Simulation summary

We ran a mean-field microkinetic model on optB88-vdW//rev-vdW-DF2 (worse than guessing on published processes) on the CoSi₂ film grown by thermal ALD from sequential CoCl₂ and Si₂H₆ exposures, in that order, on Si-terminated CoSi₂(111) (doses: 10 Pa for 2 s then 100 Pa for 10 s, with 5 s purges) (remark: this model missed its lab check; growth from the precursor alone may be false; some by-products' volatility is assumed; saturation is unsure, as dense layers rebuild the surface; a dose's limit may be the assumed depth at some temperatures) and found that its ALD window start temperature (temperature scan 50 to 400 °C) is 125 °C and its maximum ALD window temperature in a 50–400 °C scan is 250 °C.